DFT results

We ran HSE06 on PbTe [#8] and found that its calculated band gap is 1.06 eV. When PbTe (Fm-3m) is measured, the band gap is 0.31 eV (direct).

When C₁₂H₂₂N₁₀O₈ [#2] is calculated with r2SCAN+rVV10 shifted to the HSE06 gap, the refractive index at 589 nm (at 28° from b) is 1.60, the refractive index at 589 nm (along c) is 1.74 and the refractive index at 589 nm (at 29° from a) is 2.13.

When CaY4Si3O13 [P63] is calculated with r2SCAN, the nearest neighbours (Si–O) is 1.61 Å, the nearest neighbours (Y–O) is 2.20 Å and the nearest neighbours (Ca–O) is 2.37 Å.

We ran r2SCAN on Pd5Cu [C2/m] and found that its elastic constant (C44) is 45.8 GPa, its elastic constant (C55) is 51.8 GPa, its elastic constant (C66) is 62.7 GPa, its elastic constant (C15) is 22.6 GPa, its elastic constant (C25) is -24.6 GPa and its elastic constant (C35) is 3.1 GPa.